DFT results

According to SOGGA11, rhombohedral Ta5CN4 (space group No. 166) (pressure: 6 GPa) has an average DOS within approximately ±0.2 eV of the Fermi level of 0.350 states/eV per atom. At the PBEsol level, tetragonal Zr5Te4 (space group No. 87) (biaxially strained by -4.5% in the (001) plane, cell otherwise fixed) shows an average DOS within approximately ±0.2 eV of the Fermi level of 0.541 states/eV per atom, a strain energy E_s of 61.69 meV per atom and a mean biaxial stress (tension positive) of -9.691 GPa. According to LAK, La2Au3Al4Ge (space group P-4m2) has an average DOS within approximately ±0.2 eV of the Fermi level of 0.350 states/eV per atom. According to r2SCAN, rhombohedral RuCu5Al (space group No. 160) has an average DOS within approximately ±0.2 eV of the Fermi level of 0.579 states/eV per atom. According to v2-sregTM, trigonal Ti2SiCrC4 (space group No. 156) (at the lattice parameters of Ti2SiMoC4) has an average DOS within approximately ±0.2 eV of the Fermi level of 0.188 states/eV per atom, a degree of spin polarisation around E_F of -4.46 % and a largest single-site spin moment (m_max) of 1.971 Bohr magnetons. At the MS-PBEl level, monoclinic Mg2Au3Ag4 (space group No. 12) (pressure: 10 GPa) shows an average DOS within approximately ±0.2 eV of the Fermi level of 0.223 states/eV per atom. According to LDA, trigonal AuCuIn2Bi4 (space group No. 156) (biaxially strained by +1% in the (0001) plane, cell otherwise fixed) has an average DOS within approximately ±0.2 eV of the Fermi level of 0.506 states/eV per atom. According to optPBE-vdW, rhombohedral Nb2Ta5 (space group No. 166) (at the lattice parameters of Nb2W5) has an average DOS within approximately ±0.2 eV of the Fermi level of 1.287 states/eV per atom. According to HSE06, trigonal Ge4SiC (space group No. 156) (biaxially strained by -2% in the (0001) plane) has an average DOS within approximately ±0.2 eV of the Fermi level of 0.109 states/eV per atom. At the LDA level, orthorhombic NiIr5 (space group No. 65) shows an average DOS within approximately ±0.2 eV of the Fermi level of 1.294 states/eV per atom. At the r2SCAN level, TaPt2Cu (space group P4/mmm) shows an average DOS within approximately ±0.2 eV of the Fermi level of 0.541 states/eV per atom and an average v_F of 5.329 10⁵ m/s. According to r2SCAN+rVV10+SOC, tetragonal CoPtNi2Si4 (space group No. 107) (biaxially strained by -2.4% in the (001) plane) has an average DOS within approximately ±0.2 eV of the Fermi level of 0.286 states/eV per atom, a strain energy E_s of 15.35 meV per atom and a mean biaxial stress (tension positive) of -8.926 GPa. According to WC, tetragonal Ru3Ir2NiAl2 (space group No. 123) has an average DOS within approximately ±0.2 eV of the Fermi level of 0.705 states/eV per atom. According to PBEsol+SOC, tetragonal EuZnSbF (space group No. 129) (+1.5% [001]/[100] shear strain) has an average DOS within approximately ±0.2 eV of the Fermi level of 1.260 states/eV per atom, a largest single-site spin moment (m_max) of 6.576 Bohr magnetons and a maximum absolute site-resolved orbital moment m_orb of 0.205 Bohr magnetons. At the vdW-DF-C09 level, cubic HfAu4Zn (space group No. 216) shows an average DOS within approximately ±0.2 eV of the Fermi level of 0.404 states/eV per atom. At the PBEsol level, rhombohedral Ti (titanium) (space group No. 166) shows an average DOS within approximately ±0.2 eV of the Fermi level of 1.232 states/eV per atom and an average v_F of 2.755 10⁵ m/s. According to MS-B86bl, cubic CrMn2Pd (space group No. 225) (at the lattice parameters of CrMn2Ni) (remark: doubtful) has an average DOS within approximately ±0.2 eV of the Fermi level of 0.753 states/eV per atom, an average v_F of 3.740 10⁵ m/s, a degree of spin polarisation around E_F of -8.11 % and a largest single-site spin moment (m_max) of 3.652 Bohr magnetons. At the PBEsol level, tetragonal Cd4Sb2Se (space group No. 139) shows an average DOS within approximately ±0.2 eV of the Fermi level of 0.480 states/eV per atom. At the optB88-vdW level, cubic Ti3SnO (space group No. 221) shows an average DOS within approximately ±0.2 eV of the Fermi level of 1.174 states/eV per atom, a degree of spin polarisation around E_F of -0.36 % and a largest single-site spin moment (m_max) of 0.657 Bohr magnetons. According to r2SCAN, tetragonal MoIr3Pt4 (space group No. 139) has an average DOS within approximately ±0.2 eV of the Fermi level of 1.126 states/eV per atom. At the TASK level, rhombohedral CuInSTe (space group No. 160) shows an average DOS within approximately ±0.2 eV of the Fermi level of 0.186 states/eV per atom. At the AM05 level, tetragonal Hf4MnPd3 (space group No. 123) shows an average DOS within approximately ±0.2 eV of the Fermi level of 0.785 states/eV per atom. At the r2SCAN level, tetragonal Hf3Co4Ga (space group No. 123) shows an average DOS within approximately ±0.2 eV of the Fermi level of 0.325 states/eV per atom, a degree of spin polarisation around E_F of 70.30 % and a largest single-site spin moment (m_max) of 1.178 Bohr magnetons. At the HISS level, trigonal Sn4CGe3 (space group No. 156) (+3.6% [0001]/[1-100] shear strain) shows an average DOS within approximately ±0.2 eV of the Fermi level of 0.077 states/eV per atom, a strain energy E_s of 3.685 meV per atom and a shearing stress (τ) of 1.327 GPa.